{"formula": "AlSiO3", "sg": "P-31m", "xc": "PBEsol", "reciprocal of the direction-averaged inverse hole effective mass [m_0]": 0.815, "shear modulus (VRH average) [GPa]": 89.01, "Hill-averaged Young's modulus [GPa]": 224.5, "elastic tensor component C11 [GPa]": 358.0, "elastic tensor component C12 [GPa]": 95.82}
{"formula": "Li3BiSe3S", "sg": "Cm", "xc": "RS-DDH", "calculated band gap [eV]": 1.69}
{"formula": "MgGa2SeS2Te", "sg": "P1", "xc": "r2SCAN", "remark": "without LO-TO splitting", "highest Γ-point phonon frequency [cm^-1]": 337}
{"formula": "Na2HgSiSSe3", "sg": "Cm", "xc": "r2SCAN", "volume per atom [Å3/atom]": 25.1}
{"formula": "Ir2CuAl4", "sg": "R-3m", "xc": "HSEsol", "calculated band gap [eV]": 0.00}
{"formula": "FeCo2PdN", "sg": "P4/mmm", "case": "under +1.12% shear between [110] and [001]", "xc": "LDA+SOC", "density of states within about 0.2 eV of the Fermi energy [states/eV per atom]": 1.095, "maximum local spin moment [μB]": 2.576, "magnitude of the largest atomic orbital magnetic moment [μB]": 0.064}
{"formula": "Ba3Sb2O8", "sg": "R-3m", "case": "+2.4% biaxial strain in the (0001) plane", "xc": "PBEsol+D3", "volume per atom [Å3/atom]": 17.5}
{"formula": "CdHg2S3", "sg": "P3m1", "xc": "Stillinger-Weber (force field)", "volume per atom [Å3/atom]": 25.0}
{"formula": "rhombohedral Bi2Te3", "sg": "R-3m", "case": "uniaxially strained by -2.4% along [1-100]", "xc": "PET-OMat-S+D3(BJ) (machine-learned potential)", "E_strain [meV per atom]": 2.116, "stress along the uniaxial loading direction (positive for tension) [GPa]": -0.809}
{"formula": "Sc3CoRuNi", "sg": "I4/mmm", "xc": "HSE06", "remark": "doubtful: a missing or small moment may come from starting with too little spin, or none", "density of states within about 0.4 eV of the Fermi energy [states/eV per atom]": 0.277, "maximum zone-centre phonon frequency ω_max of the modelled cell [cm^-1]": 324.6}
{"formula": "L21 FeCo2Sn", "xc": "PET-OMat-S (machine-learned potential)", "longitudinal wave speed cL in a polycrystal [km s⁻¹]": 4.882, "aggregate shear-wave velocity VS [km s⁻¹]": 2.244, "θD from the mean sound velocity [K]": 316.7}
{"formula": "Hg2Tl4Cl3F", "sg": "C222", "xc": "PET-MAD-S 1.6 (machine-learned potential)", "enthalpy of formation [eV per atom]": -0.98}